We ran HSE06 on r²SCAN+rVV10 geometries on h-BN-like AlN with 16.7% Sc substitution on the cation sublattice, layers constrained to be planar (clamped to the wurtzite phase's (0001) plane at +1% biaxial strain, one quasi-random Al40Sc8N48 cell) (remark: not checked against measurements) and found that its relative energy (wurtzite film = 0) is 257.3 meV per formula unit.

We ran r²SCAN+rVV10 on h-BN-like GaN with 16.7% Y substitution on the cation sublattice, layers constrained to be planar (clamped to the wurtzite phase's (0001) plane at +2% biaxial strain, one quasi-random Ga40Y8N48 cell) (remark: not checked against measurements) and found that its relative energy (wurtzite film = 0) is 361.0 meV per formula unit.

We ran LDA on h-BN-like Al0.67Sc0.33N with 16.7% Ga substitution on the cation sublattice, layers constrained to be planar (clamped to the wurtzite phase's (0001) plane at 0% biaxial strain, one quasi-random Al24Sc16Ga8N48 cell) (remark: not checked against measurements) and found that its relative energy (wurtzite film = 0) is 226.5 meV per formula unit.

We ran PBEsol on layered hexagonal AlN co-doped with 25 cat% Mg and 12.5 cat% Ta, held flat (clamped to the wurtzite phase's (0001) plane at +2% biaxial strain, one quasi-random Al30Mg12Ta6N48 cell) (remark: not checked against measurements) and found that its relative energy (wurtzite film = 0) is 78.1 meV per formula unit.

We ran r²SCAN+rVV10 on layered hexagonal (held flat) AlN with B on 8.33% of the cation sites (clamped to the wurtzite phase's (0001) plane at +3% biaxial strain, one quasi-random Al44B4N48 cell) (remark: not checked against measurements) and found that its relative energy (wurtzite film = 0) is 233.7 meV per formula unit.

When layered hexagonal (held flat) GaN with Sc on 8.33% of the cation sites (clamped to the wurtzite phase's (0001) plane at 0% biaxial strain, one quasi-random Ga44Sc4N48 cell) is calculated with r²SCAN+rVV10 (remark: not checked against measurements), the relative energy (wurtzite film = 0) is 514.4 meV per formula unit.

When h-BN-like AlN with 8.33% In substitution on the cation sublattice, layers constrained to be planar (clamped to the wurtzite phase's (0001) plane at -3% biaxial strain, one quasi-random Al44In4N48 cell) is calculated with r²SCAN+rVV10 (remark: not checked against measurements), the relative energy (wurtzite film = 0) is 731.4 meV per formula unit.

When layered hexagonal (held flat) Al0.75Sc0.25N with B on 8.33% of the cation sites (clamped to the wurtzite phase's (0001) plane at -1% biaxial strain, one quasi-random Al32Sc12B4N48 cell) is calculated with HSE06 on r²SCAN+rVV10 geometries (remark: not checked against measurements), the relative energy (wurtzite film = 0) is 246.4 meV per formula unit.

When h-BN-like AlN with 33.3% Gd substitution on the cation sublattice, layers constrained to be planar (clamped to the wurtzite phase's (0001) plane at -1% biaxial strain, one quasi-random Al32Gd16N48 cell) is calculated with HSE06 on r²SCAN+rVV10 geometries (remark: not checked against measurements), the relative energy (wurtzite film = 0) is 416.3 meV per formula unit.

We ran HSE06 on r²SCAN+rVV10 geometries on h-BN-like AlN with 16.7% Lu substitution on the cation sublattice, layers constrained to be planar (clamped to the wurtzite phase's (0001) plane at -2% biaxial strain, one quasi-random Al40Lu8N48 cell) (remark: not checked against measurements) and found that its relative energy (wurtzite film = 0) is 537.9 meV per formula unit.

We ran r²SCAN+rVV10 on layered hexagonal (held flat) AlN with Sc on 25% of the cation sites (clamped to the wurtzite phase's (0001) plane at -2% biaxial strain, one quasi-random Al36Sc12N48 cell) (remark: not checked against measurements) and found that its relative energy (wurtzite film = 0) is 438.7 meV per formula unit.

We ran HSE06 on r²SCAN+rVV10 geometries on h-BN-like GaN with 16.7% Lu substitution on the cation sublattice, layers constrained to be planar (clamped to the wurtzite phase's (0001) plane at -3% biaxial strain, one quasi-random Ga40Lu8N48 cell) (remark: not checked against measurements) and found that its relative energy (wurtzite film = 0) is 555.6 meV per formula unit.

When h-BN-like GaN with 41.7% Sc substitution on the cation sublattice, layers constrained to be planar (clamped to the wurtzite phase's (0001) plane at -1% biaxial strain, one quasi-random Ga28Sc20N48 cell) is calculated with LDA (remark: not checked against measurements), the relative energy (wurtzite film = 0) is 306.1 meV per formula unit.

We ran r²SCAN on h-BN-like GaN with 16.7% B substitution on the cation sublattice, layers constrained to be planar (clamped to the wurtzite phase's (0001) plane at 0% biaxial strain, one quasi-random Ga40B8N48 cell) (remark: not checked against measurements) and found that its relative energy (wurtzite film = 0) is 395.9 meV per formula unit.

When layered hexagonal (held flat) AlN with Gd on 16.7% of the cation sites (clamped to the wurtzite phase's (0001) plane at +3% biaxial strain, one quasi-random Al40Gd8N48 cell) is calculated with r²SCAN+rVV10 (remark: not checked against measurements), the relative energy (wurtzite film = 0) is 256.8 meV per formula unit.

We ran LDA on h-BN-like ZnO with 33.3% Mg substitution on the cation sublattice, layers constrained to be planar (clamped to the wurtzite phase's (0001) plane at +3% biaxial strain, one quasi-random Zn32Mg16O48 cell) (remark: not checked against measurements) and found that its relative energy (wurtzite film = 0) is 63.2 meV per formula unit.

We ran r²SCAN on h-BN-like AlN with 16.7% Y substitution on the cation sublattice, layers constrained to be planar (clamped to the wurtzite phase's (0001) plane at -2% biaxial strain, one quasi-random Al40Y8N48 cell) (remark: not checked against measurements) and found that its relative energy (wurtzite film = 0) is 530.9 meV per formula unit.

When h-BN-like GaN with 8.33% Y substitution on the cation sublattice, layers constrained to be planar (clamped to the wurtzite phase's (0001) plane at -2% biaxial strain, one quasi-random Ga44Y4N48 cell) is calculated with LDA (remark: not checked against measurements), the relative energy (wurtzite film = 0) is 593.2 meV per formula unit.

We ran PBEsol on h-BN-like Al0.67Sc0.33N with 8.33% B substitution on the cation sublattice, layers constrained to be planar (clamped to the wurtzite phase's (0001) plane at +1% biaxial strain, one quasi-random Al28Sc16B4N48 cell) (remark: not checked against measurements) and found that its relative energy (wurtzite film = 0) is 131.5 meV per formula unit.

We ran r²SCAN+rVV10 on layered hexagonal (held flat) GaN with Y on 33.3% of the cation sites (clamped to the wurtzite phase's (0001) plane at -2% biaxial strain, one quasi-random Ga32Y16N48 cell) (remark: not checked against measurements) and found that its relative energy (wurtzite film = 0) is 401.7 meV per formula unit.

When h-BN-like AlN with 4.17% B substitution on the cation sublattice, layers constrained to be planar (clamped to the wurtzite phase's (0001) plane at +1% biaxial strain, one quasi-random Al46B2N48 cell) is calculated with PBEsol (remark: not checked against measurements), the relative energy (wurtzite film = 0) is 327.2 meV per formula unit.

We ran r²SCAN on h-BN-like ZnO with 16.7% Mg substitution on the cation sublattice, layers constrained to be planar (clamped to the wurtzite phase's (0001) plane at +1% biaxial strain, one quasi-random Zn40Mg8O48 cell) (remark: not checked against measurements) and found that its relative energy (wurtzite film = 0) is 175.4 meV per formula unit.

When layered hexagonal (held flat) GaN with B on 8.33% of the cation sites (clamped to the wurtzite phase's (0001) plane at +1% biaxial strain, one quasi-random Ga44B4N48 cell) is calculated with LDA (remark: not checked against measurements), the relative energy (wurtzite film = 0) is 460.2 meV per formula unit.